DFT results

Formula, Symmetry, Case, Functional, Remark, Concentration of defects at which the phonon thermal conductivity at 300 K falls by 10% [cm⁻³], Concentration of defects at which the phonon thermal conductivity at 300 K falls by 50% [cm⁻³]
3C-SiC, F-43m, "Ga on C's site, charge -1, no free-carrier scattering", r²SCAN + T-matrix and Boltzmann transport, this method missed its lab check on dopants that give free carriers; the defect's scattering is probably a little low; may not be converged in the phonon mesh, 2.3e+18, 5.8e+19